{"formula": "ZnPbTi4N2 (zinc lead titanium nitride)", "sg": "P-6m2", "case": "neutral titanium-site vacancy (site 1 of 2), relative to the pure elements, supercell of 32 atoms", "xc": "LDA", "remark": "doubtful: it includes the strain energy of another functional's geometry", "energy of formation [eV]": 3.73}
{"formula": "Hf2Sn2S5Se3", "sg": "Pm", "case": "neutral Se vacancy (site 3 of 3), 24-atom cell, from the pure elements", "xc": "rVV10", "energy of formation [eV]": 3.56}
{"formula": "intermetallic Ca3Al4Sn2", "sg": "P31m", "case": "neutral antisite calcium on the tin sublattice, relative to the pure elements, supercell of 54 atoms", "xc": "r2SCAN", "energy of formation [eV]": 2.60}
{"formula": "Ge3Si10Sn", "sg": "R3m", "case": "neutral germanium-site vacancy (site 1 of 3), relative to the pure elements, supercell of 42 atoms", "xc": "HSE06", "remark": "doubtful: it includes the strain energy of another functional's geometry", "energy of formation [eV]": 3.98}
{"formula": "As2Ca3P", "sg": "P-62m", "case": "neutral calcium-site vacancy (site 2 of 2), relative to the pure elements, supercell of 36 atoms", "xc": "PET-OMat-S (machine-learned potential)", "energy of formation [eV]": 3.80}
{"formula": "PbS2SeSn2", "sg": "P2_1", "case": "neutral tin-site vacancy, relative to the pure elements, supercell of 24 atoms", "xc": "PBEsol", "remark": "doubtful: the cell, or its vacuum, may be too small for this result", "energy of formation [eV]": 1.06}
{"formula": "ScTl2BiS4 (scandium thallium bismuth sulfide)", "sg": "P2/m", "case": "neutral hydrogen at an interstitial site, relative to the pure elements, supercell of 32 atoms", "xc": "PET-MAD-S 1.6 (machine-learned potential)", "energy of formation [eV]": 0.96}
{"formula": "Zr2Pd3Te10 (zirconium palladium telluride)", "sg": "P-1", "case": "neutral zirconium-site vacancy, relative to the pure elements, supercell of 30 atoms", "xc": "r2SCAN+rVV10", "remark": "doubtful: it includes the strain energy of another functional's geometry", "energy of formation [eV]": 4.06}
{"formula": "V3Mo5N8 (vanadium molybdenum nitride)", "sg": "P2/m", "case": "neutral nitrogen-site vacancy (site 3 of 4), relative to the pure elements, supercell of 32 atoms", "xc": "optB88-vdW", "remark": "doubtful: it includes the strain energy of another functional's geometry", "energy of formation [eV]": 2.89}
{"formula": "NbS2Se2Sn", "sg": "P-3m1", "case": "neutral antisite sulfur on the selenium sublattice, relative to the pure elements, supercell of 24 atoms", "xc": "r2SCAN+D3(BJ)+SOC", "energy of formation [eV]": -0.39}
{"formula": "CrPd5P (chromium palladium phosphide)", "sg": "P4/mmm", "case": "neutral antisite phosphorus on the chromium sublattice, relative to the pure elements, supercell of 28 atoms", "xc": "HSE06", "remark": "doubtful: it includes the strain energy of another functional's geometry", "energy of formation [eV]": 0.16}
{"formula": "intermetallic AuCu6Ga", "sg": "P-6m2", "case": "neutral copper-site vacancy (site 1 of 2), relative to the pure elements, supercell of 24 atoms", "xc": "PBEsol", "energy of formation [eV]": 0.97}
{"formula": "Ti2RhNiSb2 (titanium rhodium nickel antimonide)", "sg": "R3m", "case": "neutral titanium-site vacancy (10-fold site), relative to the pure elements, supercell of 24 atoms", "xc": "PBEsol", "energy of formation [eV]": -0.14}
{"formula": "Mg3ZnSn2O8 (magnesium zinc tin oxide)", "sg": "Imm2", "case": "neutral antisite zinc on the tin sublattice, relative to the pure elements, supercell of 28 atoms", "xc": "MACE-MPA-0 (machine-learned potential)", "energy of formation [eV]": 3.58}
{"formula": "intermetallic Fe2Pt5Ni5", "sg": "C2/m", "case": "neutral platinum-site vacancy (next to 2 Fe, 7 Ni and 3 Pt), relative to the pure elements, supercell of 36 atoms", "xc": "MACE-MPA-0 (machine-learned potential)", "energy of formation [eV]": 1.78}
{"formula": "intermetallic Pd5Au2Zn2", "sg": "C2/m", "case": "neutral palladium-site vacancy (next to 3 Au, 6 Pd and 3 Zn), relative to the pure elements, supercell of 36 atoms", "xc": "PBEsol", "energy of formation [eV]": 1.42}
{"formula": "ZrTi3NbN5 (zirconium titanium niobium nitride)", "sg": "R3m", "case": "neutral antisite niobium on the titanium sublattice (site 1 of 3), relative to the pure elements, supercell of 40 atoms", "xc": "GAM", "remark": "doubtful: it includes the strain energy of another functional's geometry", "energy of formation [eV]": 1.42}
{"formula": "Fe4AlSi3 (iron aluminum silicide)", "sg": "P4/mmm", "case": "neutral iron-site vacancy, relative to the pure elements, supercell of 32 atoms", "xc": "r2SCAN+rVV10", "remark": "doubtful: it includes the strain energy of another functional's geometry", "energy of formation [eV]": 1.51}
{"formula": "Cs2CuAuCl2Br4", "sg": "I4/mmm", "case": "neutral Cs vacancy, 30-atom cell, from the pure elements", "xc": "HSE06", "remark": "doubtful: it includes the strain energy of another functional's geometry", "energy of formation [eV]": 4.80}
{"formula": "InGa2Al2P5 (indium gallium aluminum phosphide)", "sg": "Cm", "case": "neutral phosphorus-site vacancy (next to 1 Al, 1 Ga and 2 In), relative to the pure elements, supercell of 30 atoms", "xc": "r2SCAN", "energy of formation [eV]": 3.11}
{"formula": "intermetallic MgTiPd", "sg": "P4/nmm", "case": "neutral antisite palladium on the titanium sublattice, relative to the pure elements, supercell of 54 atoms", "xc": "SevenNet-l3i5 (machine-learned potential)", "remark": "doubtful: it relaxed to a cell whose proportions differ from the given one's by over 8%", "energy of formation [eV]": -0.60}
{"formula": "intermetallic YZr11", "sg": "P6/mmm", "case": "neutral zirconium-site vacancy (next to 11 Zr), 36-atom simulation cell, Zr-rich chemical potentials", "xc": "r2SCAN", "energy of formation [eV]": 1.17}
{"formula": "Ca2InBiN", "sg": "P4/mmm", "case": "neutral N vacancy, 30-atom cell, from the pure elements", "xc": "PBEsol", "energy of formation [eV]": 0.19}
{"formula": "V2Co3NiSi6 (vanadium cobalt nickel silicide)", "sg": "R3m", "case": "neutral cobalt-site vacancy (site 3 of 3), relative to the pure elements, supercell of 36 atoms", "xc": "PBEsol", "energy of formation [eV]": 2.50}
{"formula": "C4Ge5Si7", "sg": "P1", "case": "neutral germanium-site vacancy (site 1 of 5), relative to the pure elements, supercell of 32 atoms", "xc": "HSE06", "remark": "doubtful: it includes the strain energy of another functional's geometry", "energy of formation [eV]": 0.86}
{"formula": "MnCl4 (manganese chloride)", "sg": "P2/c", "case": "neutral chlorine-site vacancy (1-fold site), 30-atom simulation cell, Cl-rich chemical potentials", "xc": "mBEEF", "remark": "doubtful: it includes the strain energy of another functional's geometry", "energy of formation [eV]": 0.33}
{"formula": "Fe2ZrO5 (iron zirconium oxide)", "sg": "Cmcm", "case": "neutral native oxygen interstitial, relative to the pure elements, supercell of 48 atoms", "xc": "PBEsol", "energy of formation [eV]": 0.59}
{"formula": "Ag5Pb2O6", "sg": "P-31m", "case": "neutral Ag vacancy (3-fold site), 26-atom cell, from the pure elements", "xc": "PBEsol", "energy of formation [eV]": 0.42}
{"formula": "Pb3SSe3Sn", "sg": "Amm2", "case": "neutral tin-site vacancy, relative to the pure elements, supercell of 32 atoms", "xc": "HSE06", "energy of formation [eV]": 1.16}
{"formula": "Mg2CdZn2Se5 (magnesium cadmium zinc selenide)", "sg": "I-4m2", "case": "neutral antisite cadmium on the zinc sublattice, relative to the pure elements, supercell of 30 atoms", "xc": "MACE-MPA-0 (machine-learned potential)", "energy of formation [eV]": 0.17}
{"formula": "RhCo6Ni2Al3", "sg": "Fmmm", "case": "neutral Al-on-Co antisite (next to 4 Al, 4 Co and 4 Ni), 36-atom cell, from the pure elements", "xc": "BEEF-vdW", "remark": "doubtful: it includes the strain energy of another functional's geometry", "energy of formation [eV]": -0.71}
{"formula": "MoNi2Si3", "sg": "Pmc21", "case": "neutral Ni-on-Si antisite (9-fold site), 24-atom cell, from the pure elements", "xc": "vdW-DF-cx", "remark": "doubtful: it includes the strain energy of another functional's geometry", "energy of formation [eV]": 2.42}